Computed values

Compound, Symmetry, Case, Functional, Remark, Result
NbCu5, Cmmm, -, LDA, -, density of states within about 0.2 eV of the Fermi energy 0.414 states/eV per atom
Hg5SSeTe3, #160, -, PET-MAD-S 1.6 (machine-learned potential), -, heat of formation -0.20 eV per atom
N3TaW2, #8, -, LDA, doubtful: it includes the strain energy of another functional's geometry, heat of formation -0.87 eV per atom
K2P2SSe2Te, #1, -, GGA-PBEsol, -, static dielectric constant κ 9.5
MgTi5, P-6m2, -, HSE06, -, atomic volume 17.9 A^3/atom
FePd, I41/amd, +0.5% biaxial strain in the (001) plane, GGA-PBEsol, -, minimum optical phonon frequency ω_min at the Γ point (imaginary modes negative) 165.8 cm-1
strontium tellurate, #166, -, N12, without LO-TO splitting, ω_max(Γ) 710 cm-1
Sr2CrO2Cl2, I4/mmm, -, GGA-PBEsol, not the ground state, elastic Debye temperature θD 382.9 K